Simulation summary

- RbKBrI in P4/mmm, -0.8% biaxial strain in the (110) plane: PBEsol lattice strain Δd/d0 of the (110) planes 0.190 %
- zircon-type ScVO4 in I41/amd, +3% biaxial strain in the (110) plane: HSE06 lattice strain Δd/d0 of the (110) planes -3.453 %